Computed values

compound	space group	system	theory	remark	result	measured
tetragonal LaAgOSe	#129	-	DFT-r2SCAN	-	mean phonon frequency (Ag) 76 cm-1; mean phonon frequency (La) 130 cm-1; mean phonon frequency (O) 361 cm-1; mean phonon frequency (Se) 125 cm-1	-
triclinic TeS	#1	-	r²SCAN and r²SCAN+rVV10	-	highest polar longitudinal frequency 422 cm-1	-
triclinic Bi3W2SbO12	#1	-	DFT-r2SCAN	-	highest polar longitudinal frequency 992 cm-1	-
chalcopyrite BeSiAs2	I-42d	electrons	HSE06+SOC	-	Seebeck coefficient at 600 K (doping 1e+18 per cm³) -587 μV/K; Seebeck coefficient at 600 K (doping 1e+19 per cm³) -390 μV/K; Seebeck coefficient at 600 K (doping 1e+20 per cm³) -202 μV/K; Seebeck coefficient at 600 K (doping 1e+21 per cm³) -73 μV/K	-
rhombohedral CaNi3(CO3)4	#155	-	r²SCAN+U	-	mean phonon frequency (Ca) 208 cm-1; mean phonon frequency (Ni) 218 cm-1; mean phonon frequency (C) 1018 cm-1; mean phonon frequency (O) 537 cm-1	-
rhombohedral Sr7CaRh2O12	#155	-	DFT-r2SCAN	-	rms displacement at 298 K (Sr, c) 0.076 Å; rms displacement at 298 K (Sr, perpendicular to c) 0.079 Å; rms displacement at 298 K (Ca, c) 0.066 Å; rms displacement at 298 K (Ca, perpendicular to c) 0.080 Å; rms displacement at 298 K (Rh, c) 0.055 Å; rms displacement at 298 K (Rh, perpendicular to c) 0.060 Å	-
trigonal Mg3Ta6O11	#164	-	DFT-r2SCAN	-	highest phonon frequency 728 cm-1; highest longitudinal phonon frequency at gamma 726 cm-1; mean phonon frequency 357 cm-1; Debye temperature of the mean phonon frequency 685 K; widest phonon gap 0 cm-1; zero point energy 66.4 meV/atom	-
Sr4AlRuO8	Cmmm	at 300 K	DFT-r2SCAN	-	median free path (heat carriers) 43 nm; median speed (heat carriers) 3.5 km/s; median lifetime (heat carriers) 12 ps	-
BiAuO3	Pbcm	-	DFT-HSE06	-	electronic permittivity 6.22; refractive index 2.49; birefringence 0.406; reflectance below the gap 0.183; electronic polarisability 11.2 Å³ per formula unit	-
CaZn2	Imma	-	DFT-r2SCAN	-	resistivity at 300 K (a) 18 μΩ cm; resistivity at 300 K (b) 26 μΩ cm; resistivity at 300 K (c) 21 μΩ cm	-
tetragonal Ag2ZnSiTe4	#82	free holes	HSE06+SOC	-	Seebeck coefficient at 300 K (doping 1e+18 per cm³) 389 μV/K; Seebeck coefficient at 300 K (doping 1e+19 per cm³) 212 μV/K; Seebeck coefficient at 300 K (doping 1e+20 per cm³) 100 μV/K; Seebeck coefficient at 300 K (doping 1e+21 per cm³) 34 μV/K	-
rhombohedral ZnGeAsP	#160	600 K	DFT-r2SCAN	-	median speed (heat carriers along the best direction) 2.1 km/s; median lifetime (heat carriers along the best direction) 26 ps	-
monoclinic LaBiO2Se	#11	-	DFT-r2SCAN	-	electronic permittivity 6.51; ionic permittivity 22.3; refractive index 2.55; birefringence 0.073; reflectance below the gap 0.191; electronic polarisability 16.4 Å³ per formula unit	-
orthorhombic Li2CdSiS4	#31	600 K	DFT-r2SCAN	-	frequency below which heat is carried in 100 nm grains (50%) 42 cm-1; frequency below which heat is carried in 100 nm grains (90%) 143 cm-1	-
rhombohedral NaZn4As3	#166	-	r²SCAN+SOC	The undoped crystal's own electrons and holes change the coefficient by 10 μV/K or more up to 10¹⁹ per cm³ at 600 K and up to 10²⁰ at 900 K, and the second set's often at heavier doping and lower temperature too. Those values, of which some even have their sign reversed, hang on the gap, and on giving electrons and holes the same relaxation time. r2SCAN usually makes a gap too narrow. HSE06 gives these bands a gap of 0.66 eV	undoped Seebeck coefficient with scattering by density of states (300 K) 354 μV/K; undoped Seebeck coefficient with scattering by density of states (600 K) 68 μV/K; undoped Seebeck coefficient with scattering by density of states (900 K) -23 μV/K	-
hexagonal CoRu7	#187	300 K	DFT-r2SCAN	metallic, and in good metals electrons carry most of the heat; the lattice part leaves out scattering by electrons, so may be too high	lattice thermal conductivity 20 W/(m K); isotopically pure lattice thermal conductivity 26 W/(m K); lattice thermal conductivity in 100 nm grains 15 W/(m K); lattice thermal diffusivity 6.9 mm²/s; isochoric heat capacity 2.92 MJ/(m³ K); heat capacity weighted anharmonic linewidth percent of frequency 0.29	-
Sr2DyRuO6	P21/c	-	DFT-r2SCAN	-	nearest neighbours (Ru–O) 1.96 Å; nearest neighbours (Dy–O) 2.22 Å; nearest neighbours (Sr–O) 2.53 Å	-
monoclinic BaSc2Si3O10	#11	-	DFT-r2SCAN	-	highest phonon frequency 1099 cm-1; highest longitudinal phonon frequency at gamma 1099 cm-1; mean phonon frequency 461 cm-1; Debye temperature of the mean phonon frequency 884 K; widest phonon gap 106 cm-1; zero point energy 85.7 meV/atom	-
cubic Zr4C3N	#221	-	DFT-r2SCAN	-	resistivity at 300 K 17.0 μΩ cm	-
orthorhombic BaCuMnS3	#63	-	DFT-r2SCAN	has imaginary modes; without LO-TO splitting	highest zone-center phonon frequency 307 cm⁻¹	-
tetragonal KSrAsO4·8H2O	#109	-	DFT-r2SCAN	-	vibrational free energy (50 K) 194 meV/atom; vibrational free energy (100 K) 193 meV/atom; vibrational free energy (200 K) 186 meV/atom; vibrational free energy (298 K) 174 meV/atom; vibrational free energy (600 K) 112 meV/atom; vibrational free energy (1000 K) -12 meV/atom	-
orthorhombic BaMn2O4(O2)2	#70	-	DFT-HSE06	-	electronic permittivity 4.31; refractive index 2.08; birefringence 0.813; reflectance below the gap 0.122; electronic polarisability 18.5 Å³ per formula unit	-
monoclinic strontium sulfite (SrSO3)	#11	-	DFT-r2SCAN	-	electron Frohlich coupling 4.21; electron polaron binding 199 meV; electron polaron mass 3.0 m_e; hole Frohlich coupling 6.52; mean longitudinal polar phonon 45 meV	-
orthorhombic TbPS	#62	600 K	DFT-r2SCAN	-	frequency below which heat is carried (50%) 67 cm-1; frequency below which heat is carried (90%) 149 cm-1	-
tetragonal strontium gallium tantalate (Sr2GaTaO6)	#87	-	DFT-r2SCAN	-	static dielectric constant 26.4	Sr(Ga0.5Ta0.5)O3 (alloy, cubic perovskite, Pm-3m): static permittivity 27 (ceramic, at 1 MHz)
tetragonal Ca3SnTe4	#123	-	r²SCAN+rVV10	-	rms displacement along one axis at 298 K (Ca) 0.109 Å; rms displacement along one axis at 298 K (Sn) 0.132 Å; rms displacement along one axis at 298 K (Te) 0.102 Å	-
rhombohedral BaCo(PO4)2	#148	300 K	r²SCAN+U	-	lattice thermal conductivity (a) 6.8 W/(m K); lattice thermal conductivity (b) 6.8 W/(m K); lattice thermal conductivity (c) 3.0 W/(m K)	-
4H-silicon carbide	-	-	DFT-r2SCAN	-	rms displacement along one axis at 0 K (Si) 0.039 Å; rms displacement along one axis at 0 K (C) 0.047 Å	-
CsSb2S4	P-1	at 300 K	r²SCAN+rVV10	-	cubic forces at classical thermal displacements percent of harmonic 20; four phonon percent of heat carrying phonons scattering 9; tunnelling percent of conductivity 18	-
Ca2Al3O5(OH)3	Cmce	-	DFT-r2SCAN	-	mean phonon frequency (Ca) 214 cm-1; mean phonon frequency (Al) 479 cm-1; mean phonon frequency (O) 454 cm-1; mean phonon frequency (H) 1640 cm-1	-
α-PbO	P4/nmm	-	r²SCAN+rVV10 and r²SCAN	-	electron Frohlich coupling 0.900; electron polaron binding 50 meV; electron polaron mass 0.39 m_e; hole Frohlich coupling 3.06; hole polaron binding 174 meV; mean longitudinal polar phonon 54 meV	-
monoclinic Ni2PtS6	#12	-	r²SCAN+rVV10	-	rms displacement along one axis at 0 K (Ni) 0.039 Å; rms displacement along one axis at 0 K (Pt) 0.029 Å; rms displacement along one axis at 0 K (S) 0.048 Å	-